Simulation summary

PET-MAD-S 1.6+D3(BJ) (machine-learned potential) run on AlB3As4 (Imm2, orthorhombic) (remark: doubtful: it relaxed to a cell whose proportions differ from the given one's by over 8%) finished: frequency of the lowest Γ-point optical mode (negative values denote imaginary frequencies) = -125.5 cm^-1
GFN1-xTB (tight binding) run on SiC (R-3m, rhombohedral) finished: frequency of the lowest Γ-point optical mode (negative values denote imaginary frequencies) = 202.2 cm^-1
DFT-PBEsol run on RbKS3 (Cmc21, orthorhombic), ε_[001] = -1.5%, uniaxial finished: frequency of the lowest Γ-point optical mode (negative values denote imaginary frequencies) = 53.29 cm^-1, one-third of the trace of the high-frequency dielectric tensor = 4.259, directionally averaged long-wavelength refractive index = 2.064
DFT-PBE run on h-ScN (P63/mmc, hexagonal) finished: frequency of the lowest Γ-point optical mode (negative values denote imaginary frequencies) = 225.1 cm^-1
DFT-PBEsol run on SiO2 (P3121, trigonal), biaxial ε∥ = +3.6%, (0001) plane finished: frequency of the lowest Γ-point optical mode (negative values denote imaginary frequencies) = 98.27 cm^-1, one-third of the trace of the high-frequency dielectric tensor = 2.408, directionally averaged long-wavelength refractive index = 1.552, double refraction (ne − no) = -0.003; vs experimental value: unstrained SiO2 (quartz, P3121): refractive index 1.544 (at 589 nm, birefringent), size of the birefringence 0.009 (amethyst quartz); unstrained SiO2 (α-quartz, P3121): electronic permittivity 2.4
PBE+D3(BJ) run on Al2PAs (R3m, rhombohedral) finished: frequency of the lowest Γ-point optical mode (negative values denote imaginary frequencies) = 88.64 cm^-1
SevenNet-l3i5 (machine-learned potential) run on RhCo (P-6m2, hexagonal), biaxial ε∥ = +2.4%, (10-10) plane finished: frequency of the lowest Γ-point optical mode (negative values denote imaginary frequencies) = 113.2 cm^-1
DFT-PBE run on ZnSiN2 (R-3m, rhombohedral) finished: frequency of the lowest Γ-point optical mode (negative values denote imaginary frequencies) = 82.83 cm^-1, one-third of the trace of the high-frequency dielectric tensor = 6.892, directionally averaged long-wavelength refractive index = 2.625, double refraction (ne − no) = 0.188; vs experimental value: ZnSiN2 (Pna21): refractive index 2.18 (film, at 676.4 nm, in the basal plane, TM guided mode, assumed to be n_y)